Simulation summary

r²SCAN gives Sc2ZrFe4Si4 in Immm a states at the Fermi level of 0.49 per eV per atom.
r²SCAN gives MnAlGe in Cm a states at the Fermi level of 0.29 per eV per atom.
r²SCAN predicts that AgAu$_5$ in P4/mmm, No. 123 has a states at the Fermi level of 0.27 per eV per atom.
r²SCAN predicts that MgIrGe$_2$ in Cmcm, No. 63 has a states at the Fermi level of 0.25 per eV per atom.
r²SCAN predicts that Ti$_2$Ge in P6$_3$/mmc, No. 194 has a states at the Fermi level of 0.084 per eV per atom.
r²SCAN gives Zr$_6$In$_5$Sn in Immm, No. 71 a states at the Fermi level of 0.50 per eV per atom.
r²SCAN gives Ti$_3$Ni$_2$Ir in Cmmm, No. 65 a states at the Fermi level of 0.66 per eV per atom.
r²SCAN gives Yb7Co4InGe12 in P4/m a states at the Fermi level of 0.80 per eV per atom.